DFT results

Within PBEsol ΔSCF on r2SCAN+rVV10 geometries, a surface O atom (bonded to 2 Al, and to Ti of the adsorbate; 0.2 Å above the adsorbate-free surface's top heavy atom) beside intact adsorbed TiCl4 on clean surface of Al2O3 in the amorphous phase (surface coverage 0.90 nm⁻²) (remark: its lab check passed, but had no case like this; one small patch, and a learned potential made the glass; at best metastable, as a reacted form is lower) is found to have an O 1s binding energy (referenced to the vacuum level of the adsorbate-free surface, calibrated to one measured line) of 536.85 eV and an O 1s relative binding energy (substrate line set to zero) of -0.04 eV. the gas-phase reaction CoCp(CO) + Si(OOH)(OSiH3)3 → CoH(OOSi(OSiH3)3)Cp(CO) (second reactant: a molecular model of a hydroperoxide; surface modeled: silica) was studied in ωB97X-D3(BJ), where its ΔS_rxn at 298 K and 1 bar equals -235.4 J/(mol K) and its ΔZPE_rxn equals 2.6 kJ/mol.